Computed values

Within AM05, Au at the Ir position in CaIrP (space group P2₁3) (1 in every 8 substituted) (remark: doubtful: it includes the strain energy of another functional's geometry) is found to have a substitution energy of 0.61 eV.
Within WC, Pb at the Sn position (site 3 of 3) in Sn₃Ge₂Si₇ (space group P3m1) (1 in every 9 substituted) (remark: doubtful: it includes the strain energy of another functional's geometry) is found to have a substitution energy of 0.73 eV.
Within DFT-PBEsol, Ag substituting for Mg in MgCd2HgTe4 (space group Pm) (1 in 4) (remark: doubtful) is found to have a substitution energy of 2.03 eV.
Sb at the Ge position in HfRu₂Ge (space group Fm3̄m) (1 in every 8 substituted) was studied in DFT-HSE06, where its substitution energy equals 1.39 eV.
As at the Pb position in Sc₃BPb (space group R3̄m) (1 in every 7 substituted) was studied in PET-OMat-S (machine-learned potential), where its substitution energy equals -0.41 eV.
Within r²SCAN+rVV10+SOC, As at the S position (next to 2 Mo and 1 V) in ZrMo₂VS₈ (space group Pmm2) (1 in every 16 substituted) is found to have a substitution energy of 1.89 eV.
Sn at the Si position in ZrCo₃Si₂ (space group P6/mmm) (1 in every 12 substituted) was studied in DFT-r2SCAN, where its substitution energy equals 2.81 eV.
Within DFT-HSE06, Ti substituting for Al (site 3 of 3) in MoAl5 (space group P6322) (1 in 30) is found to have a substitution energy of 0.01 eV.
Within rev-vdW-DF2, Pt substituting for Ta (site 1 of 2) in 6R-TaS2 (space group R3m) (1 in 8) (remark: doubtful: it includes the strain energy of another functional's geometry) is found to have a substitution energy of 3.06 eV.
Cd at the Mg position in Mg₂Y₃Al (space group P3̄m1) (1 in every 12 substituted) was studied in DFT-r2SCAN, where its substitution energy equals -0.57 eV.
Pb at the Ag position in AgH₃NBr (space group P2₁/m) (1 in every 8 substituted) was studied in DFT-r2SCAN, where its substitution energy equals 0.46 eV.
Within r²SCAN+D3(BJ), B at the Ge position (site 2 of 2) in α-germanium nitride (1 in every 12 substituted) is found to have a substitution energy of 0.77 eV.
Within DFT-r2SCAN, Ag at the Ge position in stannite copper zinc germanium sulfide (space group I4̄2m) (1 in every 4 substituted) is found to have a substitution energy of 2.05 eV.
Vanadium at the Sb position in famatinite-type Cu₃SbSe₄ (1 in every 4 substituted) was studied in TM (remark: doubtful: it includes the strain energy of another functional's geometry), where its substitution energy equals -0.98 eV.
Within DFT-HSE06, Ge at the O position (1-fold site) in α-vanadium pentoxide (1 in every 20 substituted) (remark: doubtful: it includes the strain energy of another functional's geometry) is found to have a substitution energy of 2.03 eV.
Within DFT (LDA), Ru at the Al position in cubic double perovskite strontium aluminum niobate (1 in every 4 substituted) (remark: doubtful: it includes the strain energy of another functional's geometry) is found to have a substitution energy of 6.34 eV.